Calculated properties

Crystal & Space group & Case & Method & Result \\
\hline
NaMg$_{14}$V & No. 187 & -0.8% biaxial strain parallel to (0001) & MACE-MPA-0 (machine-learned potential) & average volume per atom 22.5 Å³ per atom \\
TiVO$_4$ & No. 65 & uniaxial strain ε = +1% along [001] & DFT (r2SCAN) & density of states within about 0.2 eV of the Fermi energy 0.456 states/eV per atom; spin polarization near E$_F$ 100 %; maximum atom-resolved spin moment 1.013 Bohr magnetons \\